{"compound": "ZnInGaO4", "space_group": "R3m, No. 160", "system": "point defect La_Zn, ordered model, charge +1", "method": "PBEsol (partly with r²SCAN force constants) + T-matrix", "remark": "not checked against measurements; the defect's scattering is probably a little low; a weak resonance can come from the cell's size; the real, disordered material conducts heat much less well", "resonant phonon-scattering frequency [THz]": 1.5}
{"compound": "bare Ru(0001)", "system": "reaction HfCp(NMe2)3 → C11H22HfN3* + H* (by C-H scission; HfCp(NMe2)3 = (cyclopentadienyl)tris(dimethylamido)hafnium) at a full inhibitor layer of 1,2,4-triazole (bound by triazole → C2H3N3*; 3.8 per nm²), 1.57 nm² cell, gas at 10 Pa", "method": "transition-state theory on optB88-vdW//r²SCAN+rVV10", "remark": "not checked against measurements; assumes that the H is carried off; with estimated vibrations", "log10 of the net rate per site in s⁻¹, ignoring competing reactions (150 °C)": -7.8, "log10 of the net rate per site in s⁻¹, ignoring competing reactions (250 °C)": -7.7, "log10 of the net rate per site in s⁻¹, ignoring competing reactions (350 °C)": -7.5}
{"compound": "Ni(CH3N(CH3)CH2C(CH3)O)/NiSi(111) (Ni/Si-terminated)", "method": "r²SCAN+rVV10//rev-vdW-DF2", "remark": "the same calculation in rev-vdW-DF2 missed its lab check", "formation energy (against Ni(s), CH4(g), H2O(g), NH3(g) and H2(g)) [eV]": 2.88}
{"compound": "amorphous In-Ga-Zn-O (In:Ga:Zn = 3:2:1)", "system": "Ga atom (bonded to 4 O; 3.28 Å from the defect) at an O vacancy holding two H (charge 0; as two H on metals; the missing O was bonded to 2 In and 1 Zn; nearest metals In at 2.0 Å, Zn at 2.3 Å, In at 2.4 Å, Ga at 2.8 Å and Ga at 3.4 Å)", "method": "DFT-r2SCAN", "remark": "not checked against measurements; a learned potential made the glass; with the core hole its sign may differ", "initial-state Ga 1s binding-energy shift (relative to its element's mean in the defect-free film) [eV]": -0.43, "initial-state Ga 1s binding-energy shift (relative to the same atom without the defect) [eV]": 0.23}
{"compound": "clean Mo(110)", "system": "reaction WF6 → WF5* + F*, 1.12 nm² cell", "method": "r²SCAN+rVV10", "remark": "this method missed its lab check on barriers; a higher saddle may lie on the way; a lower path may exist; the adsorbed molecule has a nearly broken bond", "activation barrier (from the adsorbed state) [eV]": 0.68}
{"compound": "HfZrO4", "space_group": "Pc, No. 7", "system": "(V_O + V_O) complex, polar orthorhombic phase, Hf and Zr in alternate (001) planes, charge -1, spin 1/2, on the O site with 2 Hf and 2 Zr at a mean 2.19 Å and the O site with 2 Hf and 2 Zr at a mean 2.19 Å, about C1 symmetry, nucleus: Zr with 6 O at 2.07 to 2.24 Å, 3.4 Å from the atom with the most spin", "method": "r²SCAN on HSE06 geometries", "remark": "not checked against measurements; this charge is never the stable one", "quadrupole coupling eQVzz/h of ⁹¹Zr [MHz]": -36.5}
{"compound": "reaction AlH(N(CH3)2)2* → Al(N(CH3)2)2* + H* on Al-terminated θ-CuAl2(001)", "method": "harmonic transition-state theory on rev-vdW-DF2", "remark": "this method missed its lab check on barriers", "log10 of the forward rate constant in s⁻¹ (200 °C)": 5.9, "log10 of the forward rate constant in s⁻¹ (300 °C)": 7.4, "log10 of the forward rate constant in s⁻¹ (400 °C)": 8.4, "log10 of the backward rate constant in s⁻¹ (300 °C, per site at unit coverages)": 10.2, "log10 of the reaction probability per collision from the gas (300 °C)": 0.0}
{"compound": "monoclinic HfO2", "space_group": "P21/c", "system": "Al on Hf's site next to a vacancy of O, charge +2, spin 1/2, on the O site with 3 Hf at a mean 2.08 Å, about C1 symmetry, nucleus: O with 1 Al at 1.85 Å and 2 Hf at 2.08 to 2.18 Å, 2.39 Å from the atom with the most spin", "method": "DFT-HSE06", "principal ¹⁷O hyperfine value (smallest in size) [MHz]": -12.9, "principal ¹⁷O hyperfine value (middle in size) [MHz]": -13.3, "principal ¹⁷O hyperfine value (largest in size) [MHz]": -71.2, "core-polarization part of the isotropic ¹⁷O hyperfine coupling [MHz]": 16.0}
{"compound": "m-ZrO2(-111) hydroxylated with 4.5 bridging OH nm⁻²", "system": "MoO2Cl2 adsorbed on a full inhibitor layer of bis(dimethylamino)dimethylsilane (bound by SiMe2(NMe2)2 + H* → SiC4H12N* + C2H7N; 2.3 per nm²), 1.33 nm² cell", "method": "r²SCAN+rVV10", "remark": "not checked against measurements; the reference layer relaxed to a lower form", "molecular adsorption energy (negative if bound) [eV]": -0.35}
{"compound": "gaseous SiH(NH2)2", "system": "name: diamidohydridosilicon", "method": "ωB97X-D3(BJ)", "zero-point energy [eV]": 1.627, "lowest harmonic wavenumber [cm-1]": 188, "highest harmonic wavenumber [cm-1]": 3724}
{"compound": "amorphous In-Ga-Zn oxide (In:Ga:Zn = 1:1:4)", "system": "O atom (bonded to 1 Ga and 2 Zn; 3.77 Å from the defect) at interstitial H (charge +1; as a hydroxyl; nearest metals Ga at 2.5 Å, Zn at 2.5 Å, Zn at 2.6 Å, Zn at 2.7 Å and In at 2.8 Å)", "method": "DFT-r2SCAN", "remark": "not checked against measurements; a learned potential made the glass; without the cell's charged background, about 0.2 eV higher per unit of positive charge; with the core hole its sign may differ", "initial-state O 1s binding-energy shift (relative to its element's mean in the defect-free film) [eV]": 0.11, "initial-state O 1s binding-energy shift (relative to the same atom without the defect) [eV]": -0.13}
{"compound": "the reaction SiF3N(CH3)2* → N(CH3)2* + SiF3* on Ni-terminated δ-Ni2Si(100) (axes b < a < c)", "method": "harmonic transition-state theory on RPBE//rev-vdW-DF2", "remark": "DFT didn't follow the whole path", "log10 of the forward rate constant in s⁻¹ (200 °C)": 0.3, "log10 of the forward rate constant in s⁻¹ (300 °C)": 2.4, "log10 of the forward rate constant in s⁻¹ (400 °C)": 3.8, "log10 of the backward rate constant in s⁻¹ (300 °C, per site at unit coverages)": 2.3, "log10 of the reaction probability per collision from the gas (300 °C)": -16.1}
{"compound": "stack of pseudomorphic Si0.5Ge0.5 on Si(001)", "system": "interface 1", "method": "DFT-r2SCAN", "remark": "not checked against measurements", "conduction band offset (CBM of Si less that of Si0.5Ge0.5) [eV]": -0.14}
{"compound": "gas-phase reaction Si(CH3)3(N(CH3)2) + Si(NH2)4 → Si(CH3)3(NH2) + Si(NH2)3(N(CH3)2)", "system": "second reactant: a molecular model of an amino group; surface modeled: silicon nitride", "method": "r²SCAN-D4//ωB97X-D3(BJ)", "remark": "not checked against measurements", "transition-state enthalpy at 298 K (relative to the separated reactants, singlet path, step 1 of 2) [kJ/mol]": 109.5}
{"compound": "layer-ordered wurtzite AlN with In on 8.33% of cation sites, filling one basal plane after the next adjacent one", "system": "stress-free, Al44In4N48 cell, single domain", "method": "DFT-HSE06", "remark": "the same calculation in r2SCAN+rVV10 missed its lab check", "piezoelectric constant d33 [pm/V]": 5.1, "piezoelectric constant d31 [pm/V]": -2.2, "piezoelectric constant d15 [pm/V]": -3.1, "piezoelectric constant d33,f of a clamped film (along c) [pm/V]": 3.85}
{"compound": "6-atom ruthenium nucleus on the clean AlN(10-10) surface", "system": "lowest flat-lying form", "method": "r²SCAN+rVV10", "remark": "the program warned about an electronic state; the flat form isn't level", "shortest Ru-Ru distance within the cluster [Å]": 2.22, "shortest distance to a surface N atom [Å]": 1.99, "net Bader charge on the cluster [e]": -0.86, "net Hirshfeld spin moment on the cluster [μB]": 2.0, "adhesion energy against the free cluster frozen in this shape (positive if bound) [eV]": 11.53}